DFT results

Ca6ZrO8 in Fm-3m, no. 225, (100) surface; DFT (r2SCAN) (remark: with the H2O split); E_ads (H2O, metal/metalloid ion site) -1.04 eV; E_ads(H2O) − E_ads(NH3) on a metal or metalloid ion -0.41 eV
Hg3GeO4 in P1, no. 1; hybrid DFT (HSE06); calculated smallest direct gap 3.51 eV; calculated band gap including spin-orbit coupling 3.04 eV
BaPd3Cu2 in P6/mmm, no. 191, (21-30) surface; r2SCAN+rVV10 (remark: perhaps lowered by a distortion); E_surf 1.5 J/m2
Cu2ZnSiSe4 in I-4; r2SCAN+rVV10; bulk modulus K 75 GPa
ScPd4In3 in I4/mmm, no. 139; DFT (r2SCAN); density 9.71 g cm⁻³; E_hull (compound itself excluded from the hull) -4 meV per atom; E_coh per atom 4.18 eV/atom; Fermi-level density of states 0.33 per eV per atom
MgCl6 in C2/m, no. 12, (111) surface; r2SCAN+rVV10; E_surf 0.2 J/m2
Sc2TcSi2 in P4/mbm, no. 127; DFT (r2SCAN); density 4.87 g cm⁻³; E_hull (compound itself excluded from the hull) 2 meV per atom; E_coh per atom 5.55 eV/atom; Fermi-level density of states 0.46 per eV per atom
SrNi2Pt3 in P6/mmm, no. 191; DFT (r2SCAN); bulk modulus K 154 GPa
Ba2YMoO6 in Fm-3m, no. 225, (210) surface; DFT (r2SCAN); E_surf 1.2 J/m2
GaCrO3 in C2/c, no. 15, (100) surface; DFT (r2SCAN); VBM depth below vacuum 5.9 eV
Ti4Cd2N in Fd-3m, no. 227; DFT (r2SCAN); formation energy from the elements -0.4 eV/atom
cubic manganese hexafluorozirconate in Fm-3m, no. 225; r2SCAN+U; formation energy from the elements -3.6 eV/atom
AuRuTe4 in P2/m, no. 10, (11-1) surface; DFT (r2SCAN); work function φ 5.0 eV
TiNb2C2 in C2/c, no. 15; r2SCAN+rVV10; shear modulus 100 GPa; modulus of elasticity 260 GPa
tetragonal Ruddlesden-Popper Sr3Hf2O7 in I4/mmm; hybrid DFT (HSE06); min[E_CB2(k) − E_CB1(k)] for k near the CBM (HSE06, up to 5 eV) 0.22 eV
Ca7Zn24PtO32 in P1, no. 1; B3LYP; calculated band gap 2.6 eV
LaPt3As in P4/nmm; DFT (r2SCAN); shear modulus 61 GPa; modulus of elasticity 161 GPa
Y2CdGe2 in P4/mbm, no. 127, (210) surface; DFT (r2SCAN); work function φ 4.1 eV
C4O2S4 in P21/c; r2SCAN+rVV10; hole polaron level above the VBM 0.27 eV; self-trapping energy for holes 0.085 eV
SbAs3Te6 in P2_1/m, no. 11; r2SCAN+rVV10; density 5.90 g cm⁻³; E_hull (compound itself excluded from the hull) 31 meV per atom; E_coh per atom 2.71 eV/atom
AgTe5 in Cmcm, no. 63, (021) surface; DFT (r2SCAN); E_surf 0.2 J/m2
Sr7NiTi6Ir2O24 in P1, no. 1; hybrid DFT (HSE06); calculated band gap 1.5 eV
Hf2Al4C5 in R-3m, no. 166; DFT (r2SCAN); elongation ratio of the Wulff shape 1; flatness of the equilibrium crystal shape 1.466; Wulff area fraction of the main facet family 61 %; Wulff-averaged surface energy 1.53 J/m2; formation energy ΔEf for a 5 nm crystallite -0.363 eV/atom; sphericity of the Wulff shape 0.82
Ag16Cu8IrO4(PO4)7 in P1; hybrid DFT (HSE06); calculated band gap 1.3 eV
D022 niobium trialuminide, (110) surface; DFT (r2SCAN); E_surf 2.1 J/m2
CdBe4Te5 in I-4m2, no. 119, neutral cadmium vacancy; r2SCAN+rVV10; net moment change per monovacancy (ΔM_vac) 0.00 Bohr magnetons
PdAu2 in C2/m, no. 12; r2SCAN+rVV10; bulk modulus K 177 GPa
BaZn2O3 in Immm, no. 71; the study of doping limits (r2SCAN, against HSE06's band edges); n-type doping limit below the CBM 0.27 eV; VBM-referenced Fermi energy at the hole-doping limit 0.68 eV
rubidium hexabromouranate(V) (RbUBr6) in R-3, no. 148; r2SCAN+rVV10; density 4.84 g cm⁻³; E_hull (compound itself excluded from the hull) -51 meV per atom; E_coh per atom 3.59 eV/atom
ScAl3N4 in Amm2, no. 38; hybrid DFT (HSE06); net spin moment 0.0 Bohr magnetons per atom
ZnFeRhO4 in Imma, no. 74, neutral oxygen vacancy; r2SCAN+U; net moment change per monovacancy (ΔM_vac) 0.00 Bohr magnetons
Ge32PSe31 in Pm-3m; DFT (r2SCAN); formation energy from the elements -0.1 eV/atom